{"compound": "(100)-oriented Ti₂Pd₂In surface", "space_group": "P4/mbm", "system": "film 7.4 angstroms in thickness", "method": "r²SCAN", "⟨dNN⟩ [angstrom]": 2.637, "extent of the slab's atomic coordinates along the surface normal [angstrom]": 5.593, "shortest interatomic distance [angstrom]": 2.538}
{"compound": "Ge₂Te₃", "system": "Al substitutional on Ge (4-fold site) in a sheet, x_Al = 3.57%", "method": "HSE", "density of states within about 0.4 eV of the Fermi energy [states/eV per atom]": 0.342}
{"compound": "(100)-oriented TiRh₅ surface", "space_group": "Cmmm", "system": "film 3.8 angstroms in thickness", "method": "r²SCAN", "E_vac − EF [eV]": 4.75}
{"compound": "(101)-oriented WPt₅Cu₄ surface", "space_group": "P4/mmm", "system": "film 10.9 angstroms in thickness", "method": "PET-OMat-S (machine-learned potential)", "surface energy [J/m2]": 1.91}
{"compound": "(100)-oriented Pu₂Pd₂In surface", "space_group": "P4/mbm", "system": "film 11.1 angstroms in thickness", "method": "HSE", "remark": "not the ground state", "E_vac − EF [eV]": 3.00}
{"compound": "Ru5Ir", "space_group": "P-62m", "system": "(10-10) surface, 8.1 Å film", "method": "r²SCAN", "calculated VBM–CBM gap [eV]": 0.00}
{"compound": "(110)-oriented half-Heusler MnRhSb surface", "system": "film 8.5 angstroms in thickness", "method": "GGA-PBEsol", "density of states within about 0.2 eV of the Fermi energy [states/eV per atom]": 0.752, "spin polarization P close to the Fermi level [%]": -3.19, "max. atomic spin moment ms [μB]": 3.862}
{"compound": "ScAl2N3", "space_group": "P3m1", "system": "neutral Sc vacancy (site 2 of 2), 48-atom cell", "method": "r²SCAN", "remark": "doubtful", "net spin magnetisation per cell [μB]": 2.999}
{"compound": "Pt₅Ag₆", "space_group": "C2/m", "method": "r²SCAN", "lattice parameter along the a axis [angstrom]": 18.96, "unit cell dimension b [angstrom]": 2.802, "c [angstrom]": 6.940, "density [g cm⁻³]": 15.08, "⟨dNN⟩ [angstrom]": 2.748, "conventional unit-cell parameter β [deg]": 104.2}
{"compound": "Au₄Ag₃Sn₂", "space_group": "C2/m", "method": "MACE-MPA-0 (machine-learned potential)", "bulk modulus K [GPa]": 82}
{"compound": "Ca3IrAl3Si2", "space_group": "P-62m", "system": "(10-10) surface, 5.9 Å film", "method": "GGA-PBEsol", "E_vac − EF [eV]": 3.28}
{"compound": "TaNiRh", "space_group": "C2", "method": "vdW-DF2", "mean atomic volume [Å³/atom]": 15.3}